DFT results

[MACE-MPA-0 (machine-learned potential)] Mg6AuZn [I4/mmm]: second-order elastic constant C44 = 31.20 GPa, νH = 0.323, polycrystalline longitudinal elastic wave velocity vl = 4.004 km/s, S-wave velocity of the polycrystalline material = 2.047 km/s, Debye temperature from elastic wave velocities = 250.0 K
[PET-MAD-S 1.6 (machine-learned potential)] PdAgSn4 [P4/mmm]: second-order elastic constant C44 = 6.49 GPa, νH = 0.417, polycrystalline longitudinal elastic wave velocity vl = 3.203 km/s, S-wave velocity of the polycrystalline material = 1.207 km/s, Debye temperature from elastic wave velocities = 140.7 K
[PET-OMat-S (machine-learned potential)] Mg3VRh4 [R-3m]: second-order elastic constant C44 = 61.76 GPa, νH = 0.293, polycrystalline longitudinal elastic wave velocity vl = 5.488 km/s, S-wave velocity of the polycrystalline material = 2.969 km/s, Debye temperature from elastic wave velocities = 403.1 K
[MACE-MPA-0 (machine-learned potential)] Rb2ZrCl4Br2 [I4/m]: second-order elastic constant C44 = 0.80 GPa, νH = 0.311, polycrystalline longitudinal elastic wave velocity vl = 1.425 km/s, S-wave velocity of the polycrystalline material = 0.746 km/s, Debye temperature from elastic wave velocities = 75.91 K
[PET-OMat-S (machine-learned potential)] PdGa4Al [I4/mcm]: second-order elastic constant C44 = 23.45 GPa, νH = 0.303
[MEAM (force field)] MnFe2Co [P-6m2]: second-order elastic constant C44 = 42.20 GPa, νH = 0.366, polycrystalline longitudinal elastic wave velocity vl = 5.559 km/s, S-wave velocity of the polycrystalline material = 2.553 km/s, Debye temperature from elastic wave velocities = 376.9 K
[MEAM (force field)] PdNi6 [R-3m]: second-order elastic constant C44 = 70.58 GPa, νH = 0.310, polycrystalline longitudinal elastic wave velocity vl = 5.636 km/s, S-wave velocity of the polycrystalline material = 2.960 km/s, Debye temperature from elastic wave velocities = 434.7 K
[PET-OMat-S (machine-learned potential)] Ga5AlN5As [P3]: second-order elastic constant C44 = 72.84 GPa, νH = 0.246, Vickers hardness HV from an empirical formula = 12.85 GPa